Calculated properties

Q: What does r2SCAN+rVV10 give for trigonal MnTe2 [P-3m1, No. 164]?
A: The elastic tensor component C12 is 23.25 GPa, the elastic tensor component C13 is 25.84 GPa, the elastic tensor component C33 is 40.85 GPa, the elastic tensor component C44 is 10.67 GPa, the maximum local spin moment is 3.685 μ_B and the Voigt-Reuss-Hill Poisson ratio ν_VRH is 0.322.
As measured, MnTe2 (pyrite, Pa-3) has an ordered moment of 5 μB (for Mn).